Simulation summary

Formula	Symmetry	Case	Theory	Formation energy E_f [eV]
orthorhombic ordered Mg0.25Zn0.75Se0.75Te0.25	Amm2, #38	neutral magnesium on the zinc site (next to 2 Se and 2 Te), 32-site supercell, all Δμ = 0 relative to the elemental phases	PBEsol	-0.80